Calculated properties

## Mg2Al2S2Se3 [P-3m1, #164], isolated sheet, 2-layer-thick film
HSE06+D3 results
mean distance to the closest neighbouring atom: 2.372 Å
out-of-plane distance between the outermost atoms: 28.08 Å
average spacing between adjacent layers: 15.80 Å

## HfAu4Ga [Cmmm, #65], (100)-oriented surface, film thickness 9.8 Å
DFT (r2SCAN) results
mean distance to the closest neighbouring atom: 2.796 Å
film thickness measured between the outermost atomic centers: 7.606 Å
shortest nearest-neighbor distance: 2.782 Å

## Y3Au2Zn, (110)-oriented slab, approximately 13 Å thick, with Cu on the outermost Au sites
DFT (PBEsol) results
mean distance to the closest neighbouring atom: 2.922 Å
out-of-plane distance between the outermost atoms: 10.01 Å
nearest-neighbour distance from a substitution site to the rest of the slab: 2.830 Å

## Mg4AgCu [I422, #97], (100)-oriented surface, film thickness 13.0 Å
DFT (r2SCAN) results
mean distance to the closest neighbouring atom: 2.712 Å
film thickness measured between the outermost atomic centers: 11.67 Å
shortest nearest-neighbor distance: 2.654 Å

## Ba2CrO3F [P4/nmm, #129], (100)-oriented surface, film thickness 3.9 Å
hybrid DFT (HSE06) results
mean distance to the closest neighbouring atom: 2.174 Å
film thickness measured between the outermost atomic centers: 2.066 Å
shortest nearest-neighbor distance: 1.825 Å

## CoTi2Si2 [P4/mbm, #127], (100)-oriented surface, film thickness 11.8 Å
DFT (r2SCAN) results
mean distance to the closest neighbouring atom: 2.380 Å
film thickness measured between the outermost atomic centers: 10.88 Å
shortest nearest-neighbor distance: 2.228 Å

## Ta5W4Al [P4/mmm, #123], (110)-oriented surface, film thickness 9.2 Å
DFT (r2SCAN) results
mean distance to the closest neighbouring atom: 2.702 Å
film thickness measured between the outermost atomic centers: 7.900 Å
shortest nearest-neighbor distance: 2.632 Å

## Na2BaSiSe4 [I-42m, #121], (100)-oriented surface, film thickness 11.1 Å
hybrid DFT (HSE06) results
mean distance to the closest neighbouring atom: 2.539 Å
film thickness measured between the outermost atomic centers: 10.20 Å
shortest nearest-neighbor distance: 2.254 Å

## AgRu [R-3m, #166], (11-20)-oriented surface, film thickness 9.5 Å
DFT (r2SCAN) results
mean distance to the closest neighbouring atom: 2.622 Å
film thickness measured between the outermost atomic centers: 8.527 Å
shortest nearest-neighbor distance: 2.460 Å

## TiIrCuAl [F-43m, #216], (110)-oriented surface, film thickness 6.4 Å
DFT (r2SCAN) results
mean distance to the closest neighbouring atom: 2.549 Å
film thickness measured between the outermost atomic centers: 4.338 Å
shortest nearest-neighbor distance: 2.483 Å

## YSc2N3 [Pmmn, #59], (100)-oriented surface, film thickness 6.5 Å
DFT (r2SCAN) results
mean distance to the closest neighbouring atom: 2.080 Å
film thickness measured between the outermost atomic centers: 5.035 Å
shortest nearest-neighbor distance: 2.033 Å

## La2GeI2 [R-3m, #166], isolated sheet, 2-layer-thick film
HSE06+D3 results
mean distance to the closest neighbouring atom: 3.165 Å
out-of-plane distance between the outermost atoms: 18.44 Å
average spacing between adjacent layers: 11.00 Å

## TiNbMoS6, sheet
DFT (r2SCAN) results
mean distance to the closest neighbouring atom: 2.422 Å
out-of-plane distance between the outermost atoms: 3.051 Å
a-axis lattice constant: 5.722 Å
average nearest-neighbor distance around Ti (CN = 6): 2.456 Å
average nearest-neighbor distance around Nb (CN = 6): 2.460 Å

## RuRh2Co [R-3m, #166], (11-20)-oriented surface, film thickness 6.6 Å
DFT (PBEsol) results
mean distance to the closest neighbouring atom: 2.486 Å
film thickness measured between the outermost atomic centers: 5.110 Å
shortest nearest-neighbor distance: 2.338 Å

## vanadium digermanide [P6222, #180], (11-20)-oriented surface, film thickness 4.0 Å
DFT (r2SCAN) results
mean distance to the closest neighbouring atom: 2.474 Å
film thickness measured between the outermost atomic centers: 2.573 Å
shortest nearest-neighbor distance: 2.316 Å

## Ir3Co [I4/mmm, #139], (100)-oriented surface, film thickness 7.5 Å
DFT (r2SCAN) results
mean distance to the closest neighbouring atom: 2.592 Å
film thickness measured between the outermost atomic centers: 5.621 Å
shortest nearest-neighbor distance: 2.577 Å